DFT results

Formula; Symmetry; Case; Theory; Volume [Å³ per atom]
MoSSe; No. 187; [11-20] axis strained uniaxially by -0.5%; PBE+D3(BJ); 18